Calculated properties

With r2SCAN meta-GGA, we obtain for Ba1 La2 O6 Sn1 [R3, rhombohedral] (ε_[0001] = +3%, uniaxial) a lattice constant a of 6.060 Å, a lattice constant c of 16.20 Å, a density of 6.091 g/cm³, a mean distance to the nearest neighbour of 2.208 Å, a shortest distance from O to its first shell of neighbours of 2.097 Å and a longest distance from O to its first shell of neighbours of 2.536 Å.
Calculations on Co3 Fe2 Pd1 [P4mm, tetragonal] with DFT (PBEsol) yield a transverse speed of sound in a polycrystal of 2.954 km/s and an elastic Debye temperature of 435.9 K.